{"formula": "α-quartz silica", "sg": "P3₂21, trigonal", "case": "Re_{Si}, charge +2, spin 1/2, about C2 symmetry, nucleus: Si with 4 O at 1.58 to 1.73 Å, 3.28 Å from the atom with the most spin, mean of 2 alike", "xc": "DD-PBE0 on HSE06 geometries", "net spin on the atom (in its Voronoi cell) [electrons]": 0.002}
{"formula": "fluorinated (001) surface of monoclinic HfO₂, 7.6 bridging F per nm², with 0.9 O per nm² subsequently replaced by 2 F each", "case": "recoil ejection of HfF3 from the surface, outward-normal kick to the whole HfF₃ group incl. shared ligands, 4 Hf-O and 3 F-Hf bonds to the surface, Hf 2.30 Å below the highest atom, 1.06 nm² cell, 0 K, one trajectory, 23.94 eV recoil, departing fragment = kicked atoms plus ligands that stayed on them, minus any that broke away", "xc": "r2SCAN molecular dynamics", "remark": "may be off, as the trajectory didn't conserve energy well", "force pulling the departing fragment back (at 13.29 fs) [eV/Å]": 8.71, "force pulling the departing fragment back (at 26.16 fs) [eV/Å]": 7.54, "force pulling the departing fragment back (at 39.89 fs) [eV/Å]": 5.19, "force pulling the departing fragment back (at 54.9 fs) [eV/Å]": 4.47, "force pulling the departing fragment back (at 72.59 fs) [eV/Å]": 3.35, "force pulling the departing fragment back (at 90.39 fs) [eV/Å]": 0.04}